Calculated properties

Ta2ZnPb [Pmmm, #47]; RPBE (remark: doubtful); mean Fermi velocity ⟨v_F⟩: 4.226 10⁵ m/s
KScTi2O6 [Amm2, #38]; r²SCAN; orientationally averaged effective hole mass (harmonic average): 1.603 m0